Simulation summary

initially adsorbate-free Cu(110) slab with Cl added at an areal density of 2.8 nm⁻², recoil ejection of Cl from the surface, Cl knocked outward at 0° to the surface normal, no atom higher, 2 Cl-Cu bonds to the substrate, 0.72 nm² supercell at 0 K; r2SCAN meta-GGA; mean length of its Cl-Cu bonds to the surface (before the kick): 2.23 Å; Bader effective charge of the struck chlorine atom before momentum transfer: -0.53 e; mean Bader charge on the bonded Cu neighbors before the kick: 0.21 e